Calculated properties

With DFT-LDA, we obtain for an anatase TiO₂ supercell of 16 formula units with 3 Ta and 1 Li substituting for Ti (most stable ordering found, fully relaxed to zero stress, SG Pmm2, axes of the undistorted anatase cell with a ≤ b, monodomain at 0 K, constant strain) (remark: the same calculation in r2SCAN+rVV10 missed its lab check) a relative permittivity ε_r in the b direction from the D–E chord between ±1 MV/cm of 65.4, a b-axis polarisation at 1 MV/cm relative to zero field of 5.70 μC/cm2 and a stored energy density at 1 MV/cm along the b axis of 2.76 J/cm³.
Calculations on (Sc, P) co-doped rutile TiO₂ with 1 Sc and 1 P on Ti sites in 16 formula units (minimum-energy configuration among those tried, full stress relaxation, space group 42, ideal-rutile a ≤ b, no domain walls, at 0 K, fixed strain) with r2SCAN+rVV10 with PBEsol's Born charges and ε∞ (remark: this method missed its lab check; functionals disagree on whether it's polar; the cell is polar, so this may be a frozen ferroelectric's response; undoped rutile TiO2 comes out much too soft) yield a large-signal ε_r (E ∥ c, ±1 MV/cm) of 228, an induced dipole moment per unit volume along c in a 1 MV/cm field of 20.14 μC/cm2 and an energy storage density at 1 MV/cm along c of 7.96 J/cm³.
With DFT-LDA, we obtain for the 8-formula-unit BaZrO₃ perovskite supercell with 1 Ta substituted for Zr and 1 N for O (lowest-energy config. found, stress = 0, SG P4, pseudocubic a ≤ b ≤ c, single domain, 0 K, const. strain) (remark: not checked against measurements) a relative permittivity ε_r in the b direction from the D–E chord between ±1 MV/cm of 54.3, a b-axis polarisation at 1 MV/cm relative to zero field of 4.72 μC/cm2 and a stored energy density at 1 MV/cm along the b axis of 2.34 J/cm³.
Calculations on a (101) superlattice of rutile TiO2 and SnO2 (1 and 3 cation planes in turn, stress-free, space group Pc, the ideal rutile cell's axes, single domain at 0 K and fixed strain) with r2SCAN+rVV10 with PBEsol's Born charges and ε∞ (remark: this method missed its lab check; undoped rutile TiO2 comes out much too soft) yield a dielectric constant κ normal to the layers, averaged over the field range ±1 MV/cm of 14.5, an induced polarization perpendicular to the layers at E = 1 MV/cm of 1.20 μC/cm2 and a stored energy density U at 1 MV/cm along the stacking direction of 0.60 J/cm³.